Calculated properties

According to PBEsol, S substituting for C in Ti3AlC (space group R-3m) (1 in 7) has a substitution energy of 0.57 eV. According to PBEsol, a zinc substitutional on manganese (Zn(Mn)) in MnAu5Al (space group P4/mmm, tetragonal) (1 in every 4 substituted) has a substitution energy of -0.50 eV. According to PBEsol, Bi substituting for Sb (site 2 of 2) in CaSb (space group P-62m) (1 in 18) has a substitution energy of 0.24 eV. According to PBEsol, a substitutional rhodium dopant (Rh(Sn)) in alpha-Sn (1 in every 32 substituted) has a substitution energy of 0.98 eV. At the r2SCAN level, a cadmium substitutional on magnesium (Cd(Mg)) (14-fold site) in Mg4Zn3 (space group P6/mmm, hexagonal) (1 in every 24 substituted) shows a substitution energy of 0.07 eV. At the r2SCAN level, a copper substitutional on cobalt (Cu(Co)) (next to 4 Ge, 2 Pd and 6 Ti) in Ti2CoPdGe2 (space group Amm2, orthorhombic) (1 in every 6 substituted) shows a substitution energy of 0.11 eV. At the PET-MAD-S 1.6+D3(BJ) (machine-learned potential) level, Sn substituting for Ge in Mg2Ge2PAs3 (space group C2) (1 in 8) shows a substitution energy of -0.10 eV. According to HSE06, an indium substitutional on thallium (In(Tl)) in Li2Tl (space group Cmcm, orthorhombic) (1 in every 12 substituted) (remark: doubtful: it includes the strain energy of another functional's geometry) has a substitution energy of -0.16 eV. At the AM05 level, a zirconium substitutional on scandium (Zr(Sc)) (11-fold site) in Sc4Pt2Zn (space group R-3m, rhombohedral) (1 in every 16 substituted) (remark: doubtful: it includes the strain energy of another functional's geometry) shows a substitution energy of 0.56 eV. At the PBEsol level, a hafnium substitutional on tungsten (Hf(W)) in TaWMoP3 (space group R3, rhombohedral) (1 in every 4 substituted) shows a substitution energy of -1.46 eV. At the PET-OMat-S (machine-learned potential) level, an iodine substitutional on selenium (I(Se)) in GeSe2 (space group I-42d, tetragonal) (1 in every 32 substituted) shows a substitution energy of 0.46 eV. According to HSE06, an antimony substitutional on lead (Sb(Pb)) in Y3PbC (space group Pm-3m, cubic) (1 in every 8 substituted) has a substitution energy of -0.29 eV. At the BEEF-vdW level, an arsenic substitutional on germanium (As(Ge)) in half-Heusler VCoGe (1 in every 8 substituted) shows a substitution energy of 0.08 eV. At the LDA level, a sulfur substitutional on phosphorus (S(P)) (site 2 of 2) in Ga2NP (space group P1, triclinic) (1 in every 8 substituted) (remark: doubtful: it includes the strain energy of another functional's geometry) shows a substitution energy of -0.39 eV. According to HSE06, a gallium substitutional on zinc (Ga(Zn)) in Sr4Zn2AlSi5 (space group P-6m2, hexagonal) (1 in every 6 substituted) (remark: doubtful: the cells may differ in a second way, such as a distortion that only some of them made, so their differences needn't come from the stated change) has a substitution energy of -0.50 eV. According to LDA, a cobalt substitutional on iridium (Co(Ir)) in Ti6IrPd (space group Pm-3, cubic) (1 in every 4 substituted) (remark: doubtful: it includes the strain energy of another functional's geometry) has a substitution energy of 1.74 eV.